Computed values

RbNd2AgS4 (Cmcm, No. 63); r2SCAN+rVV10; volumetric mass density: 4.85 g cm⁻³; E_hull (compound itself excluded from the hull): 0 meV atom⁻¹
CoMoC2O4N2H8 (P21/c, No. 14); r2SCAN; volumetric mass density: 2.66 g cm⁻³; E_hull (compound itself excluded from the hull): 73 meV atom⁻¹; E_coh: 4.39 eV/atom
Al35SiAs36 (P-3m1, No. 164); PBEsol; volumetric mass density: 4.71 g cm⁻³; E_hull (compound itself excluded from the hull): 174 meV atom⁻¹; density of states at the Fermi level: 0.18 per eV per atom
Ta4SiTe4 (Pbam, No. 55); r2SCAN; volumetric mass density: 8.35 g cm⁻³; E_hull (compound itself excluded from the hull): -101 meV atom⁻¹; E_coh: 5.66 eV/atom; density of states at the Fermi level: 0.05 per eV per atom
Cu2ZnSiSe3S (Cm); r2SCAN+rVV10; volumetric mass density: 5.08 g cm⁻³; E_hull (compound itself excluded from the hull): 9 meV atom⁻¹; E_coh: 3.76 eV/atom
K2PtSe2 (Immm, No. 71); r2SCAN+rVV10; volumetric mass density: 5.43 g cm⁻³; E_hull (compound itself excluded from the hull): -98 meV atom⁻¹; E_coh: 3.74 eV/atom
Mg7Sb10O18Br8 (P-1); r2SCAN+U+rVV10; volumetric mass density: 4.76 g cm⁻³; E_hull (compound itself excluded from the hull): -12 meV atom⁻¹
Hf3Se (Cmcm, No. 63); r2SCAN+rVV10; volumetric mass density: 12.90 g cm⁻³; E_hull (compound itself excluded from the hull): 52 meV atom⁻¹; E_coh: 6.36 eV/atom; density of states at the Fermi level: 0.54 per eV per atom